First-principles data

r²SCAN predicts that Hf4PdIn [P2/m] has an average volume per atom of 20.7 Å3/atom.

LAK predicts that LaYGeSe [R3m] (remark: doubtful: it includes the strain energy of another functional's geometry) has a ΔE_f of -1.53 eV/atom.

r²SCAN predicts that K2CdThTe2S2 [P2/m] has a hole conductivity effective mass (directional harmonic mean) of 0.464 mₑ and a highest Gamma-point phonon wavenumber of the calculated cell of 252.2 cm^-1.

SevenNet-0 (machine-learned potential) gives Pd2AuNi3Cr2 [Fmmm] a Debye characteristic temperature from elastic data of 340.2 K.

GGA-PBEsol gives NbAlPb2O6 [Fm-3m] (remark: without LO-TO splitting) a maximum zone-center phonon frequency (no LO-TO splitting) of 805 cm^-1.

HSE predicts that NiIrSc2 [Cmmm] has a calculated band gap of 0.00 eV.

r²SCAN predicts that LaRhPdAu [Pmmm] has a DOS near E_F (about ±0.2 eV) of 0.376 states/eV per atom, an average band velocity magnitude at E_F of 5.446 10⁵ m/s, a Drude ħω_p (rms average over x, y and z) of 4.360 eV and a direction-averaged resistivity scaling figure of merit (ρ_0λ) of 17.88 10⁻¹⁶ Ω m².

HSE gives MnP-type WP [Pnma] a lowest zone-center optical phonon frequency (negative if imaginary) of 127.4 cm^-1.